| Compound | Space group | System | Theory | Remark | Result |
|---|---|---|---|---|---|
| adsorbate-free Cu(111) | - | surface Cu atom (bonded to 9 Cu, and to Sn of the adsorbate; 0.1 Å below the adsorbate-free surface's top heavy atom) beside reacted SnBr4 (split into Br2Sn (on Cu) and 2 × Br (on Cu)), coverage 1.14 per nm² | r²SCAN on r²SCAN+rVV10 geometries | other products may be lower | Cu Bader charge (ground state) -0.13 e; net Bader charge of the core-ionized copper atom, core-hole charge included 0.37 e |
| C | Fd-3m | interstitial Cl, charge -1 | HSE06 hybrid DFT | from a small supercell, whose images affect the defect strongly | shortest Cl–C interatomic distance 1.45 Å; radial force constant of the shortest Cl–C pair 64.4 eV/Å²; d(Cl–C) for the 2nd–3rd nearest C atoms 1.66 Å; radial force constant k_r between Cl and each of the 2nd to 3rd closest neighbouring C atoms 13.7 eV/Å² |
| monoclinic zirconium(IV) oxide | P2_1/c, monoclinic | vacancy–vacancy defect pair (VZr–VO), charge -2, on the O site with 3 Zr at 2.05 to 2.16 Å, atom: O with 2 Zr at 1.94 to 2.02 Å, 2.1 Å from the defect | r²SCAN ΔSCF | such values missed their lab check | O 1s XPS chemical shift vs. the equivalent site in the defect-free crystal -1.22 eV; O 1s core-level binding energy shift relative to the average over O sites in the perfect crystal -1.44 eV; O 1s BE shift due to initial-state effects, relative to the same lattice site in the pristine bulk -1.10 eV; final-state contribution to the O 1s core-level shift relative to the same site in the perfect crystal -0.12 eV |
| gaseous InHCl2⁻ | - | doublet, anion of: dichlorohydridoindium | ωB97X-D3(BJ) | - | Hirshfeld charge q(In) 0.10 e; Hirshfeld charge q(H) -0.19 e; net charge on each Cl atom from Hirshfeld population analysis -0.46 e; Hirshfeld spin population ρ_spin(In) 0.72; Hirshfeld spin population ρ_spin(H) 0.13; Hirshfeld spin population ρ_spin of each Cl 0.07 |
| Ru/Au(100) (single adatom) | - | - | transition-state theory on PBEsol with r²SCAN+rVV10's prefactor | the same calculation in r2SCAN+rVV10 missed its lab check on barriers; the adatom is metastable, as it's lower once it enters or rearranges the surface | site-to-site jump frequency per path along the easiest direction at 25 °C 1.3e-11 s⁻¹; site-to-site jump frequency per path along the easiest direction at 100 °C 6.8e-07 s⁻¹; site-to-site jump frequency per path along the easiest direction at 250 °C 0.17 s⁻¹; site-to-site jump frequency per path along the easiest direction at 400 °C 170 s⁻¹ |
| HfCl4 on Ge(100)(2×1) with a single SH and a single H on each dimer, the SH groups aligned on one side of the row | - | coverage 0.78 per nm², intact | rev-vdW-DF2//r²SCAN+rVV10 | not checked against measurements | electronic adsorption energy ΔE_ads, exothermic negative -0.76 eV |
| amorphous SiO2 with one added Li atom | - | charge +1, mean over cells | r²SCAN+rVV10 on r²SCAN geometries | the same calculation in r2SCAN missed its lab check; a learned potential made the glass | E_m for migration 10 Å away from the lowest-energy site 0.58 eV |
| gas-phase ion-pair dissociation e⁻ + (CF3)2CO → CF3C(O)CF2⁺ + F⁻ + e⁻ | - | parent molecule: hexafluoroacetone | B2GP-PLYP-D3(BJ)//ωB97X-D3(BJ) | not checked against measurements | E_th (thermochemical, 0 K) 10.84 eV |
| Si(111) with a full monolayer of OH groups in on-top sites | - | band of the O-H stretch of OH bonded to Si (9 modes per cell), 1.2 nm² cell | r²SCAN+rVV10 | not checked against measurements; this method's intensities are noisy on Si and Ge, and weak ones by twofold or more; an idealized termination | out-of-plane IR intensity per cell 130 km/mol |
| CoAl/AlN/CoAl stack in short circuit ((0001)-oriented wurtzite film, Al-terminated (001) electrodes) | - | 8 cation planes thick, CsCl-type CoAl strained to fit the film, abrupt single-domain model, planes counted from the interface that the polarization points away from | r²SCAN+rVV10 | not checked against measurements | average Bader charge of the cations in cation plane 7 2.40 e; average Bader charge of the cations in cation plane 8 2.09 e |
| NiAl (nickel monoaluminide) | Pm-3m, cubic | in tension along [110], other stresses relaxed | r2SCAN meta-GGA | past the first instability in r2SCAN | deformation energy ΔE at 25% strain in tension 342.2 meV/atom; deformation energy ΔE at 27.5% strain in tension 388.6 meV/atom |
| interstitial H in amorphous In-Ga-Zn oxide (In:Ga:Zn = 1:2:1) | - | charge -1, as a hydroxyl whose O is bonded to In at 2.15 Å, In at 2.36 Å, In at 2.47 Å, with the next O 2.21 Å from H | r2SCAN meta-GGA | a learned potential made the glass; this method's wavenumbers just missed their lab check | harmonic O–H bond-stretching wavenumber 3627 1/cm; oxygen–hydrogen bond length 0.972 Å; q_Bader(H) 0.60 e |
| low-density amorphous InGaZnO4 (4.75 g/cm³) | - | 24 Zn atoms, defect-free, quenched sample 5 | LAK on r²SCAN geometries | such values missed their lab check; a learned potential made the glass | avg. ⁶⁷Zn QCC magnitude (C_Q, all sites) 24.4 MHz; magnitude of the ⁶⁷Zn quadrupole coupling constant C_Q averaged over the 23 atoms with 4 O nearest neighbors 23.3 MHz |
| gas-phase dissociative electron attachment e⁻ + PtMe → Pt + CH3⁻ | - | - | B2GP-PLYP-D3(BJ)//ωB97X-D3(BJ) | not checked against measurements; a ground state's spin is unsure | E_th (thermochemical, 0 K) 3.03 eV |
| an isolated pair of neutral S and Ge atoms | - | lowest electronic state found, classical scattering by the repulsive part of the potential, S striking Ge at rest, by laboratory energy | scalar-relativistic r²SCAN | not checked against measurements | nuclear stopping cross section at 144 eV 205 eV Å²; nuclear stopping cross section at 432 eV 358 eV Å²; nuclear stopping cross section at 1441 eV 615 eV Å²; nuclear stopping cross section at 4324 eV 873 eV Å² |
| gaseous GeMe3(Me-amd) | - | name: (N,N'-dimethylacetamidinato)trimethylgermane | ωB97M-V//ωB97X-D3(BJ) | - | E(cation, optimized) − E(cation, neutral geometry) -0.33 eV |
| amorphous In-Ga-Zn-O (In:Ga:Zn = 2:1:2) | - | O atom (bonded to 2 In and 1 Zn; 3.02 Å from the defect) at interstitial H (charge -1; as H on metal; nearest metals Zn at 1.6 Å, In at 2.1 Å, Zn at 2.5 Å, Ga at 2.5 Å and Zn at 3.2 Å) | r2SCAN meta-GGA | not checked against measurements; a learned potential made the glass; usually not the lowest form at this charge; includes a lasting rearrangement of the glass; without the cell's charged background, about 0.2 eV higher per unit of positive charge; with the core hole its sign may differ | initial-state O 1s binding energy relative to the average for oxygen in the defect-free film -0.41 eV; change in the atom's initial-state O 1s binding energy on introducing the defect 0.09 eV |
| monoclinic hafnium(IV) oxide | P2_1/c, monoclinic | iron substitutional on hafnium (FeHf), charge -2, spin 2, about C1 symmetry, nucleus: O with 2 Hf at 1.99 to 2.01 Å and 1 Fe at 2.15 Å, 2.15 Å from the atom with the most spin | DD-PBE0 on HSE06 geometries | - | ¹⁷O hyperfine coupling (A_xx + A_yy + A_zz)/3 -9.10 MHz; A_dip(¹⁷O) (A∥ = A_iso + 2A_dip) -2.04 MHz; electric quadrupole interaction constant eQV_zz/h of O-17 -0.45 MHz; local spin population from Voronoi analysis 0.052 electrons |
| amorphous In-Ga-Zn-O (In:Ga:Zn = 1:3:2) | - | Ga atom (bonded to 4 O; 3.94 Å from the defect) at interstitial H (charge -1; as H on metal; nearest metals Ga at 1.5 Å, Zn at 2.6 Å, Ga at 3.0 Å, Ga at 3.0 Å and Ga at 3.1 Å) | r2SCAN meta-GGA | such values missed their lab check; a learned potential made the glass; usually not the lowest form at this charge | ⁷¹Ga QCC (C_Q) -19.8 MHz; EFG asymmetry parameter η 0.77 |
| Mg–Sr pair (neutral atoms, isolated) | - | lowest electronic state found, positive if the Sr end is positive | scalar-relativistic r²SCAN | - | dipole moment at R = 1.1 Å 4.80 D; dipole moment at R = 1.2 Å 4.98 D; dipole moment at R = 1.3 Å 4.94 D; dipole moment at R = 1.4 Å 5.02 D; dipole moment at R = 1.5 Å 5.18 D; dipole moment at R = 1.6 Å 5.36 D |
| O interstitial in an amorphous Ga-Zn mixed oxide (Ga:Zn = 1:5 by moles of metal) | - | at a site where it rests at charge 0 as a peroxide ion, with O bonded to Zn at 2.01 Å, Zn at 2.05 Å, Zn at 2.08 Å, and O bonded to Zn at 2.00 Å, Zn at 2.14 Å | HISS | a learned potential made the glass; not checked against measurements, and a related check on crystals missed; one site in one model; includes a lasting rearrangement of the glass | (0/2-) thermodynamic transition level below the conduction band edge 1.52 eV; (0/2-) thermodynamic transition level above the valence band edge 1.94 eV |
| elementary step C2H2* → 2CH* on NiSi(111) (Ni/Si-terminated) | - | - | RPBE//rev-vdW-DF2 | - | activation energy from the adsorbed reactant 1.75 eV; apparent activation energy relative to the gas-phase reactant -0.48 eV |
| the gas-phase dissociative ionization e⁻ + SeH(OtBu) → Se(OtBu)⁺ + H + 2 e⁻ | - | - | B2GP-PLYP-D3(BJ)//ωB97X-D3(BJ) | not checked against measurements | E_th (thermochemical, 0 K) 10.94 eV |
| clean (001)-oriented C54 TiSi2 surface | - | surface Ti atom (bonded to 7 Si, and to F and 2 C of the adsorbate; 0.2 Å above the adsorbate-free surface's top heavy atom) beside reacted hexafluorobutadiene (split into C4F3 (on Si and Ti) and 3 × F (on Ti)), coverage 0.64 per nm² | PBEsol ΔSCF on r²SCAN+rVV10 geometries | its lab check passed, but had no case like this; the thin slab distorts; the surface is metastable, as it has a lower form; other products may be lower | binding energy offset of the titanium 2p3/2 photoemission peak from the substrate's own peak 1.11 eV |